{"formula": "sinoite (disilicon dinitride oxide)", "case": "sheared by +2.4% between the [100] and [010] axes", "xc": "SevenNet-0 (machine-learned potential)", "strain energy Es [meV per atom]": 1.587, "stress in shear [GPa]": 1.740}
{"formula": "monoclinic ordered Hf0.25Zr0.75O2", "sg": "C2/m", "xc": "AM05", "orientationally averaged effective hole mass (harmonic average) [m_0]": 2.165}